Computed values

Q: What does PW91 give for CoIr (P4/mmm) (remark: doubtful: it includes the strain energy of another functional's geometry)?
A: The total energy minus that of the P4/nmm configuration in which 17% of pairs are unlike is -22.17 meV atom⁻¹.